DFT results

We ran r²SCAN on Sc2ZrIr9 (#123) and found that its average volume per atom is 15 A^3/atom.